Computed values

Task: estimate the HSE06 result for AgSnAs (space group No. 131).
Answer: calculated energy band gap 0.0 eV

Q: What does PBE+D3(BJ) give for CuInP2Se6 (space group P-31c) (+1.5% biaxial strain in the (0001) plane)?
A: The (0001) out-of-plane strain is -0.947 %.